Task: estimate the DFT (r2SCAN) result for NiZnSb<sub>2</sub> in P-3m1.
Answer: theoretical E<sub>g</sub> 0.00 eV

Q: What does hybrid DFT (HSE06) give for Ge(BF4)2 in C2/m?
A: The theoretical E<sub>g</sub> is 6.88 eV.

Q: What does hybrid DFT (HSE06) give for Na<sub>2</sub>InVF<sub>6</sub> in P1?
A: The theoretical E<sub>g</sub> is 3.28 eV.

Q: What does hybrid DFT (HSE06) give for Co(H2SeO3)2Cl2·2H2O in P21/c?
A: The theoretical E<sub>g</sub> is 4.67 eV.

Q: What does hybrid DFT (HSE06) give for CaMg<sub>2</sub>Bi<sub>2</sub> in P-3m1?
A: The theoretical E<sub>g</sub> is 1.12 eV.

Task: estimate the DFT (r2SCAN) result for Y<sub>4</sub>CoAu in P-1.
Answer: theoretical E<sub>g</sub> 0.00 eV

Task: estimate the hybrid DFT (HSE06) result for LiAg<sub>5</sub>F<sub>8</sub> in C2.
Answer: theoretical E<sub>g</sub> 1.42 eV

Task: estimate the DFT (r2SCAN) result for Rb2Cu4Cm4S9 in C2/m.
Answer: theoretical E<sub>g</sub> 1.00 eV

Q: What does hybrid DFT (HSE06) give for Fr<sub>3</sub>(HSeO<sub>4</sub>)(SeO<sub>4</sub>) in Cm?
A: The theoretical E<sub>g</sub> is 5.46 eV.

Task: estimate the hybrid DFT (HSE06) result for C<sub>28</sub>H<sub>32</sub>Br<sub>2</sub>CuN<sub>8</sub>O<sub>2</sub> in P-1.
Answer: theoretical E<sub>g</sub> 3.98 eV

Q: What does hybrid DFT (HSE06) give for CaCF in C2/m?
A: The theoretical E<sub>g</sub> is 5.07 eV.

Task: estimate the hybrid DFT (HSE06) result for Mn2IrS4 in P4122.
Answer: theoretical E<sub>g</sub> 0.78 eV